r²SCAN run on NiAl (R-3m) finished: density of states within about 0.4 eV of the Fermi level = 0.428 states/eV per atom